Computed values

Crystal & Symmetry & Case & Method & Remark & Result \\
\hline
zinc blende gallium(III) antimonide & #216 & $\mathrm{Cu_{i}}$ & HSE06 & a lower state may be missing; this method missed its lab check & highest stable defect charge state 1 e \\
reaction CuCl* → Cu* + Cl* on Al-terminated θ-CuAl2(001) precovered with 2.7 Al per nm² & - & 1.46 nm² surface supercell & harmonic transition-state theory on r²SCAN+rVV10//rev-vdW-DF2 & the same calculation in rev-vdW-DF2 missed its lab check on clean surfaces' barriers; the saddle has no imaginary mode on a rigid slab & log10 of the reverse rate coefficient in s⁻¹ per surface site at 300 °C, for unit coverages of the reacting species 7.9; log10 of the reactive sticking coefficient at 300 °C 0.0 \\
reactant complex of the gas-phase protolysis Cu(acac)2 + HCl → Cu(acac)Cl + Hacac & - & doublet; Hacac: acetylacetone (enol), acac: acetylacetonate & ωB97X-D3(BJ) & - & d(H–O) for the bond formed by the reaction 1.93 angstrom; H–O Mayer BO (bond made in the reaction) 0.04 \\
sulfur solute at the Σ7 CSL symmetric tilt boundary (321)[$\bar{1}$11] in fcc iridium & - & solute concentration at the boundary of 1 atom/0.83 nm² & r²SCAN & only its sign was checked against measurements & Rice-Wang ΔW$_{sep}$ per solute, most favorable free-surface site on either side of the fracture (< 0 embrittling) -3.10 eV; change in the Griffith work of interfacial separation due to the solute (most stable site on either fracture surface) -0.60 J m⁻² \\